spinel Cu₂GeO₄ (I4₁/amd) / DFT-r2SCAN / (s11 + s12) at T = 0 K 3.22 1/TPa / 0 K compliance matrix element S13 -3.49 1/TPa / 0 K compliance matrix element S33 22.2 1/TPa
AgSbS2 (Pnma), at 300 K / r2SCAN+rVV10 / frequency ω at which the normalized cumulative κL reaches 50% 29 cm^-1 / frequency ω at which the normalized cumulative κL reaches 90% 151 cm^-1
Cd3ZnSe4 (P-43m) / HSE06 + SOC / intrinsic charge-carrier density (ni, 900 K) 1.4e+15 cm⁻³
LaAg(CO₃)₂ (C2/c), free carriers (electrons) / r2SCAN + SOC / max. power factor/τ (T = 300 K) 3.8 ×10¹⁰ W/(m K² s) / max. power factor/τ (T = 600 K) 10 ×10¹⁰ W/(m K² s) / max. power factor/τ (T = 900 K) 16 ×10¹⁰ W/(m K² s)
SrCaZnSb2 (Cmc21) / r2SCAN and r2SCAN+rVV10 / high-frequency dielectric constant 10.7 / ionic contribution to the dielectric constant 7.07 / n 3.28 / Δn 0.130 / optical reflectivity at photon energies below Eg 0.284 / αel 26.7 Å³ per formula unit
MgAl₂S₄ (magnesium thioaluminate) (R3̄m), calculated at 600 K / r2SCAN+rVV10 / percentage ratio of third-order to harmonic forces under classical thermal sampling 24 / percent 4-phonon contribution to τ⁻¹ of heat-carrying phonons 12 / coherence contribution to lattice thermal conductivity in percent 3
RhAsS (Pca2₁) / r2SCAN + SOC (remark: The undoped crystal's own electrons and holes change the coefficient by 10 μV/K or more up to 10¹⁸ per cm³ at 900 K, and the second set's often at heavier doping and lower temperature too. Those values hang on the gap, and on giving electrons and holes the same relaxation time. r2SCAN usually makes a gap too narrow. HSE06 gives these bands a gap of 1.83 eV) / intrinsic Seebeck coefficient at 900 K with DOS scattering 73 uV/K
BaCaMnTe₃ (Cmcm) / r2SCAN+rVV10 and PBEsol+U / static dielectric constant ε0 13